{"formula": "W6Nb", "sg": "C2/m", "xc": "PW91", "density of states within about 0.2 eV of the Fermi energy [states/eV per atom]": 0.387}
{"formula": "Ga2Sn2Te5", "sg": "P-3m1", "xc": "SCAN", "remark": "doubtful", "density of states within about 0.2 eV of the Fermi energy [states/eV per atom]": 0.421}
{"formula": "SnInAgMg", "sg": "F-43m", "xc": "revPBE+D3(BJ)", "density of states within about 0.2 eV of the Fermi energy [states/eV per atom]": 0.366, "average electron speed at the Fermi level [10⁵ m/s]": 8.899}
{"formula": "BiInS2", "sg": "P3m1", "case": "lattice fixed to that of AuBiS2", "xc": "PBE", "density of states within about 0.2 eV of the Fermi energy [states/eV per atom]": 0.378, "average electron speed at the Fermi level [10⁵ m/s]": 3.634}
{"formula": "TaTiGeSi3", "sg": "C2", "xc": "revPBE", "density of states within about 0.2 eV of the Fermi energy [states/eV per atom]": 0.273}
{"formula": "NiPt2Fe", "sg": "P4/mmm", "xc": "MS2", "density of states within about 0.2 eV of the Fermi energy [states/eV per atom]": 0.631, "average electron speed at the Fermi level [10⁵ m/s]": 4.341, "spin polarisation near the Fermi level [%]": -54.87, "maximum local spin moment [μB]": 3.288}
{"formula": "GaV6Si", "sg": "Pm-3", "case": "-1.5% (001) biaxial strain", "xc": "PBE", "density of states within about 0.2 eV of the Fermi energy [states/eV per atom]": 1.468}
{"formula": "CdGePAs", "sg": "R3m", "xc": "PBE", "density of states within about 0.2 eV of the Fermi energy [states/eV per atom]": 0.360, "average electron speed at the Fermi level [10⁵ m/s]": 3.729}
{"formula": "D022 TiAl3", "sg": "I4/mmm", "xc": "PBEsol", "density of states within about 0.2 eV of the Fermi energy [states/eV per atom]": 0.433, "average electron speed at the Fermi level [10⁵ m/s]": 4.627}
{"formula": "NbSeTe", "sg": "P63mc", "xc": "r2SCAN", "density of states within about 0.2 eV of the Fermi energy [states/eV per atom]": 0.954}
{"formula": "NbSiAs", "sg": "P4/nmm", "xc": "PBEsol", "density of states within about 0.2 eV of the Fermi energy [states/eV per atom]": 0.198, "arithmetic mean of the Voigt and Reuss shear moduli [GPa]": 101.2, "VRH Young's modulus [GPa]": 252.5, "c11 [GPa]": 302.4, "c12 [GPa]": 106.4, "c13 [GPa]": 86.06}
{"formula": "CoPtSi2", "sg": "Pmc21", "case": "+1.2% [100] uniaxial strain", "xc": "PBEsol", "density of states within about 0.2 eV of the Fermi energy [states/eV per atom]": 0.215}